Calculated properties

[DFT (PBEsol)] monoclinic Na₄AuI₂Cl [P2/m]: K0 = 19 GPa
[PET-OMat-S (machine-learned potential)] orthorhombic ordered EuSe₀.₅Te₀.₅ [Pmmn]: formation energy from the elements = -1.87 eV per atom
[DFT (PBEsol)] orthorhombic RbIn₂ [Imma], keeping the CsIn₂ lattice: minimum optical phonon frequency ω_min at the Γ point (imaginary modes negative) = 44.24 cm-1
[DFT (PBEsol)] rhombohedral Fe₅W₃ [R32]: minimum optical phonon frequency ω_min at the Γ point (imaginary modes negative) = 103.8 cm-1
[DFT (PBEsol)] trigonal RbCdSbF₆ [P312]: minimum optical phonon frequency ω_min at the Γ point (imaginary modes negative) = -72.58 cm-1, average high-frequency dielectric constant = 2.404, directionally averaged long-wavelength refractive index = 1.550, extraordinary minus ordinary refractive index = -0.145
[DFT (PBEsol)] cubic Na₈Se₃O [Pm3̄m]: Voigt–Reuss–Hill shear modulus = 13.48 GPa, aggregate Young's modulus Y (VRH) = 34.80 GPa, frequency of the highest optical mode at Γ in the computed cell = 256.0 cm-1, Poisson's ratio (Hill) = 0.291, polycrystalline longitudinal sound velocity = 4.150 km/s, polycrystalline transverse sound velocity = 2.253 km/s
[DFT (PBEsol)] orthorhombic ordered InP₀.₄As₀.₆ [Imm2]: V/N = 27.0 Å^3/atom
[r²SCAN+rVV10] Si2GeSn [R3m] (remark: doubtful: the gap is so narrow that the bands may be crossed or inverted): calculated Eg^dir = 0.241 eV